Computed values

| Formula | Symmetry | Case | Theory | Remark | Result | experiment |
|---|---|---|---|---|---|---|
| PaOF3 | P2/m, No. 10 | - | r2SCAN+rVV10 | - | cell volume per atom 21 Å³/atom | - |
| chrysoberyl (BeAl2O4) | - | - | diffusion Monte Carlo on cohesion (with LDA's fixed nodes) | - | E_coh (DMC) 6.39 eV per atom | - |
| FeTiO3 | P1, No. 1 | - | r2SCAN+U | - | calculated density 4.75 g cm⁻³ | FeTiO3 (ilmenite, R-3): density 4.79 g/cm³ |
| ScRe4Al8 | I4/mmm, No. 139 | - | r²SCAN | - | calculated density 8.10 g cm⁻³; energy above the convex hull of competing phases 29 meV per atom; energy of cohesion 5.22 eV per atom; Fermi-level density of states 0.37 per eV per atom | - |
| CaInAlTe4 | I-4 | - | HSEsol | - | calculated smallest direct band-gap energy E_g,dir 2.94 eV; calculated density 4.68 g cm⁻³; energy above the convex hull of competing phases 67 meV per atom | - |
| BaLa2I8 | C2/m, No. 12 | - | HSE | - | calculated smallest direct band-gap energy E_g,dir 3.35 eV | - |
| Hg4B6O11 | Cm, No. 8 | - | r2SCAN+rVV10 | - | ΔH_f -1.9 eV per atom | - |
| BaCuSi2P3 | P2_1/m, No. 11 | - | r²SCAN | the crystal is unstable | energy released on O2 uptake 9.44 eV per molecule | - |
| Tl2Sb2S | R-3m | - | r2SCAN+rVV10 | - | modulus of rigidity (G) 11.9 GPa; Young's modulus 29.8 GPa | - |
| NaScAs2O7 | C2, No. 5 | - | HSE | - | calculated smallest direct band-gap energy E_g,dir 5.91 eV | - |
| TlCoCl3 | R-3c, No. 167 | - | r2SCAN+U | - | ΔH_f -1.1 eV per atom | - |
| RbSbO3 | R-3 | - | r2SCAN+rVV10 | - | bulk modulus B_0 76 GPa | - |
| Ba2AuIrO6 | I4/m, No. 87 | - | r²SCAN | - | ΔH_f -1.6 eV per atom | - |
| W3BeB | P4/nmm, No. 129 | - | GGA-PBE | - | calculated density 15.57 g cm⁻³; energy above the convex hull of competing phases 89 meV per atom; energy of cohesion 7.19 eV per atom; Fermi-level density of states 0.40 per eV per atom | - |
| B2 TiNi | Pm-3m | - | GGA-PBE | - | modulus of rigidity (G) 30 GPa; Young's modulus 85 GPa | Young's modulus 83 GPa (austenite, approximate value); TiNi (phase not stated): shear modulus 27 GPa (parent (austenite) phase) |
| Sr2CdP2 | Cmc21 | - | DD-r2SCANH with spin-orbit coupling | - | calculated energy band gap 1.9 eV | - |
| KC3F | P-3m1, No. 164 | - | r2SCAN+rVV10 | - | modulus of rigidity (G) 47 GPa; Young's modulus 118 GPa | - |
| Sc5SnS4 | R-3m | no spin | GGA-PBE | - | calculated energy band gap 0.0 eV | - |
| Mn2VF6 | P42/mnm | - | GGA-PBE | - | cell volume per atom 13 Å³/atom | - |
| K2FeO3 | Cmcm, No. 63 | double counting: following, kelvin: 600 | PBEsol+DMFT at 600 K | - | magnetic-ion share of the DOS at whichever edge of that gap has the smaller share 0.0 % | - |
| Sc5MnSi4 | C2/m | - | GGA-PBE | - | cell volume per atom 18 Å³/atom | - |
| K4Ra2SnAs4 | P6_3cm, No. 185 | - | r2SCAN+rVV10 | - | cell volume per atom 36 Å³/atom | - |
| CdMnBr4 | R-3m, No. 166 | - | r2SCAN+rVV10 | the magnetic order is undecided | largest atom-resolved magnetic moment 4.51 μ_B; saturation magnetization 0.00 T; FM stabilisation energy against the most favourable competing order 0.0 meV per magnetic atom | - |
| Tl3CrBrCl4 | C2, No. 5 | - | r2SCAN+U+rVV10 | - | calculated density 5.87 g cm⁻³; energy above the convex hull of competing phases 37 meV per atom | - |